With B2GP-PLYP-D3(BJ)//ωB97X-D3(BJ), we obtain for the gas-phase dissociative electron attachment e⁻ + ScCl2(NEtMe) → ScCl2⁻ + NEtMe (remark: not checked against measurements) a reaction threshold energy from thermochemistry at 0 K of 2.46 eV.
With B2GP-PLYP-D3(BJ)//ωB97X-D3(BJ), we obtain for the gas-phase dissociative electron attachment e⁻ + CF3CH2CH3 → CF3CH2 + CH3⁻ (parent molecule: 1,1,1-trifluoropropane) (remark: not checked against measurements) a reaction threshold energy from thermochemistry at 0 K of 3.92 eV.
With ωB97M-V//ωB97X-D3(BJ), we obtain for Ni(CO)2⁻ formation from gaseous Ni(C2H4)(CO)2 by electron-induced dipolar dissociation with loss of C2H4⁺ (remark: not checked against measurements; the double hybrid and the other functionals disagree) a reaction threshold energy from thermochemistry at 0 K of 11.13 eV.
Calculations on the gas-phase dissociative electron attachment e⁻ + BH2(NMe3) → BH(NMe3) + H⁻ with PBE0-D3(BJ)//ωB97X-D3(BJ) (remark: not checked against measurements; a ground state's spin is unsure) yield a reaction threshold energy from thermochemistry at 0 K of 3.68 eV.
Calculations on the gas-phase dissociative ionization e⁻ + CuMe2 → CuMe + CH3⁺ + 2 e⁻ with CCSD(T)//ωB97X-D3(BJ) (remark: not checked against measurements) yield a reaction threshold energy from thermochemistry at 0 K of 10.91 eV.
With B2GP-PLYP-D3(BJ)//ωB97X-D3(BJ), we obtain for the gas-phase dissociative electron attachment e⁻ + GaMeBr2 → GaMeBr⁻ + Br (remark: not checked against measurements) a reaction threshold energy from thermochemistry at 0 K of 1.86 eV.
Calculations on the gas-phase dissociative electron attachment e⁻ + Ni(MeCp)H → Ni(MeCp)⁻ + H with PBE0-D3(BJ)//ωB97X-D3(BJ) (remark: not checked against measurements; a ground state's spin is unsure) yield a reaction threshold energy from thermochemistry at 0 K of 2.12 eV.
Calculations on the gas-phase dissociative electron attachment e⁻ + Si(OH)2(OEt) → Si(OH)(OEt) + OH⁻ with PBE0-D3(BJ)//ωB97X-D3(BJ) (remark: not checked against measurements) yield a reaction threshold energy from thermochemistry at 0 K of 1.85 eV.
With CCSD(T)//ωB97X-D3(BJ), we obtain for the gas-phase dissociative electron attachment e⁻ + nPrSH → CH3CH2CHSH + H⁻ (parent molecule: 1-propanethiol) (remark: not checked against measurements) a reaction threshold energy from thermochemistry at 0 K of 3.26 eV.
Calculations on the Fe(CO)2 + Br⁻ channel of DEA to gaseous FeBr(CO)2 with PBE0-D3(BJ)//ωB97X-D3(BJ) (remark: not checked against measurements; the double hybrid and the other functionals disagree; a ground state's spin is unsure) yield a reaction threshold energy from thermochemistry at 0 K of 0.43 eV.
Calculations on the gas-phase ion-pair formation e⁻ + GeF2Br2 → GeFBr2⁺ + F⁻ + e⁻ with r2SCAN-D4//ωB97X-D3(BJ) (remark: not checked against measurements) yield a reaction threshold energy from thermochemistry at 0 K of 10.32 eV.
Calculations on the gas-phase dissociative ionization e⁻ + CrO2(OH)2 → CrO2(OH)⁺ + OH + 2 e⁻ with ωB97M-V//ωB97X-D3(BJ) (remark: not checked against measurements) yield a reaction threshold energy from thermochemistry at 0 K of 13.63 eV.
Calculations on the NH2⁻ + TaCl4 fragmentation channel in DEA to gaseous TaCl4(NH2) with r2SCAN-D4//ωB97X-D3(BJ) (remark: not checked against measurements) yield a reaction threshold energy from thermochemistry at 0 K of 3.07 eV.
Calculations on the gas-phase dissociative ionization e⁻ + ZrCpCl3 → ZrCl3⁺ + Cp + 2 e⁻ with r2SCAN-D4//ωB97X-D3(BJ) (remark: not checked against measurements) yield a reaction threshold energy from thermochemistry at 0 K of 11.81 eV.
Calculations on the gas-phase dissociative electron attachment e⁻ + Ge(OMe) → Ge + OCH3⁻ with B2GP-PLYP-D3(BJ)//ωB97X-D3(BJ) (remark: not checked against measurements; an atom's spin-orbit lowering may be too small) yield a reaction threshold energy from thermochemistry at 0 K of 2.24 eV.
Calculations on dissociative electron attachment to gas-phase RuCl2(CO)3 producing RuCl2(CO)2⁻ and CO with r2SCAN-D4//ωB97X-D3(BJ) (remark: not checked against measurements) yield a reaction threshold energy from thermochemistry at 0 K of -1.69 eV.